Q: What does MACE-MPA-0 (machine-learned potential) give for orthorhombic ZrTiN (Pmmn)?
A: The K<sub>0</sub> is 142 GPa.

Task: estimate the PET-OMat-S (machine-learned potential) result for orthorhombic PdPt<sub>5</sub>CoAl<sub>2</sub> (Fmm2).
Answer: K<sub>0</sub> 192 GPa

Q: What does r²SCAN give for CaPtAuAl2 (Fmm2)?
A: The K<sub>0</sub> is 96 GPa.

Task: estimate the PET-OMat-S (machine-learned potential) result for cubic CrMnRuAs (F-43m).
Answer: K<sub>0</sub> 128 GPa

Q: What does PET-OMat-S (machine-learned potential) give for orthorhombic Zr<sub>2</sub>Co<sub>2</sub>Sn (Cmmm)?
A: The K<sub>0</sub> is 114 GPa.

Q: What does GGA-PBEsol give for orthorhombic Mn<sub>2</sub>HfWO<sub>8</sub> (Cmmm) (remark: not the ground state)?
A: The K<sub>0</sub> is 150 GPa.

Task: estimate the GGA-PBEsol result for hexagonal Co<sub>3</sub>Pd<sub>2</sub> (P6<sub>3</sub>/mmc).
Answer: K<sub>0</sub> 218 GPa

Task: estimate the GGA-PBEsol result for tetragonal NaAlI<sub>4</sub> (I-4).
Answer: K<sub>0</sub> 4 GPa

Task: estimate the r²SCAN result for monoclinic Tl<sub>2</sub>HfCl<sub>4</sub>IBr (Cm).
Answer: K<sub>0</sub> 14 GPa

Q: What does EAM (force field) give for tetragonal Ti<sub>4</sub>MoCo<sub>3</sub> (P4/mmm)?
A: The K<sub>0</sub> is 136 GPa.

Task: estimate the PET-OMAD-S (machine-learned potential) result for monoclinic Cu<sub>4</sub>Al<sub>2</sub>InBS<sub>8</sub> (C2).
Answer: K<sub>0</sub> 86 GPa

Q: What does GGA-PBEsol give for monoclinic CoMnS<sub>3</sub> (P2<sub>1</sub>/m)?
A: The K<sub>0</sub> is 86 GPa.

Task: estimate the HSE result for tetragonal Cs<sub>2</sub>InBr<sub>5</sub> (I4mm).
Answer: K<sub>0</sub> 8 GPa

Q: What does MACE-MPA-0 (machine-learned potential) give for Ag3PtCu2Al10 (Amm2)?
A: The K<sub>0</sub> is 97 GPa.

Q: What does GGA-PBEsol give for tetragonal MgZr<sub>2</sub>Rh (P4mm)?
A: The K<sub>0</sub> is 99 GPa.

Task: estimate the WC result for cubic Be<sub>2</sub>C (Fm-3m).
Answer: K<sub>0</sub> 204 GPa